Simulation summary

## niobium digermanide (space group Fddd), point defect O(i)
r²SCAN results
net spin moment change of the simulation cell after inserting one oxygen atom: 0.00 Bohr magnetons

## Zr2Pb (space group P6_3/mmc), point defect O(i)
r²SCAN results
net spin moment change of the simulation cell after inserting one oxygen atom: 0.69 Bohr magnetons